Q: What does DFT (PBEsol) give for TiPd7 (space group Fm-3m)?
A: The density of states within about 0.2 eV of the Fermi energy is 1.108 states/eV per atom, the G_VRH is 73.37 GPa, the polycrystalline Young's modulus (Hill) is 196.6 GPa, the elastic tensor component C11 is 260.4 GPa, the elastic tensor component C12 is 176.7 GPa and the elastic tensor component C44 is 106.8 GPa.

Q: What does rev-vdW-DF2 give for ZrRh2Zn (space group Fm-3m)?
A: The density of states within about 0.2 eV of the Fermi energy is 0.246 states/eV per atom and the average Fermi velocity is 4.649 10⁵ m/s.

Task: estimate the r2SCAN+SOC result for Cu3Zn5 (space group Cmmm).
Answer: density of states within about 0.2 eV of the Fermi energy 0.226 states/eV per atom

Task: estimate the HISS+SOC result for Sr2CaAl (space group P4/mmm).
Answer: density of states within about 0.2 eV of the Fermi energy 0.477 states/eV per atom and average Fermi velocity 4.629 10⁵ m/s